| crystal | system | theory | surface energy per unit area [J/m²] | expt. |
|---|---|---|---|---|
| diamond cubic silicon | (110) surface | r2SCAN meta-GGA | 1.73 | surface energy 1.81 J/m² (single crystal, (110) face, double cantilever beam) |